DFT results

With DFT-HSE06, we obtain for Ge2Bi2S5 (P-3m1) (+1.2% biaxial strain in the (0001) plane) a computed smallest direct gap of 1.056 eV and a median energy of the optical transitions of 3.211 eV.

With DFT-HSE06, we obtain for ScGe2SbTe5 (P3m1) (+2% biaxial strain in the (0001) plane, other dimensions held) a computed smallest direct gap of 0.749 eV.